Within RPBE//r2SCAN+rVV10, the reaction HF(g) → F(surface) + 1/2 H2(g) on F-covered Cu(100) at a coverage of 3.9 F atoms/nm², starting from the clean surface (A = 1.01 nm² per surface cell) (remark: r2SCAN+rVV10 missed its lab check) is found to have a mean reaction energy (from zero up to this coverage) of 0.05 eV.